Calculated properties

| crystal | case | functional | remark | result |
|---|---|---|---|---|
| Hf atom at the Mo/Ta coincidence interface with Mo(110) ∥ bcc Ta(110) | one solute atom per 0.63 nm², matched at 9:8 surface cells, rotated by 19.5°, Ta strained by 1.1% and 1.1% | r2SCAN | not checked against measurements; an idealized interface, with no sites tried inside the Ta; an atom of the conductor has entered the other material | free-surface segregation energy from a substitutional site in bulk Mo (negative if bound) (solute on the Mo fracture surface) -0.73 eV |
| Br at the Σ5 symmetric tilt grain boundary with [001] tilt axis and (310) GB plane in bcc Mo | one solute atom per 0.78 nm² | r2SCAN | not checked against measurements | free-surface segregation energy from a substitutional site in bulk Mo (negative if bound) (solute left where the cleavage finds it) -6.40 eV |